(010)-oriented Rb₂Pd₃Se₄ surface in Fddd, No. 70, 8.3 Å slab
functional: PET-OMAD-S (machine-learned potential)
surface energy: 0.70 J/m²